DFT results

formula	case	functional	remark	result
V_O with added N near the a-HfO2/a-InGaZn4O7 interface	0.9 Å into the amorphous InGaZn4O7 from interface 2	HISS	one site in one model; includes a wider rearrangement of the stack; not checked against measurements	binding energy (positive if bound) relative to a free N atom (charge +1 before and after) 4.29 eV
vacant O site with nitrogen introduced, located close to where amorphous Al2O3 meets the (001) face of bixbyite In2O3	1.9 Å into the amorphous Al2O3 from interface 1	HSE06	one site in one model; includes a wider rearrangement of the stack; a lower structure may be missing; not checked against measurements	binding energy (positive if bound) relative to a free N atom (charge +2 before and after) 0.94 eV; binding energy (positive if bound) relative to a free N atom (Fermi level at the VBM of bixbyite In2O3) 1.98 eV; binding energy (positive if bound) relative to a free N atom (Fermi level at mid-gap of bixbyite In2O3) 0.94 eV; binding energy (positive if bound) relative to a free N atom (Fermi level at the CBM of bixbyite In2O3) 2.18 eV
missing O atom with N added, near the boundary of amorphous SiO2 on amorphous InGaZnO4 (model 2)	6.6 Å into the amorphous InGaZnO4 from interface 1	HISS	one site in one model; not checked against measurements	binding energy (positive if bound) relative to a free N atom (charge 0 before and after) 5.30 eV; binding energy (positive if bound) relative to a free N atom (Fermi level at the CBM of amorphous InGaZnO4) 7.04 eV
an O vacancy with added N near the interface of amorphous Al2O3 on amorphous InGaZn4O7	5.2 Å into the amorphous Al2O3 from interface 1	HISS	one site in one model; a nearby site is lower; a lower state of another sort isn't counted; includes a wider rearrangement of the stack; a lower structure may be missing; not checked against measurements	binding energy (positive if bound) relative to a free N atom (Fermi level at the VBM of amorphous InGaZn4O7) -0.16 eV; binding energy (positive if bound) relative to a free N atom (Fermi level at mid-gap of amorphous InGaZn4O7) 1.53 eV; binding energy (positive if bound) relative to a free N atom (Fermi level at the CBM of amorphous InGaZn4O7) 4.75 eV